Simulation summary

Compound, Method, Remark, D(0 K) [eV]
bond cleavage in gaseous WI3⁻ yielding WI2⁻ and a neutral I atom, ωB97M-V//ωB97X-D3(BJ), not checked against measurements, 3.08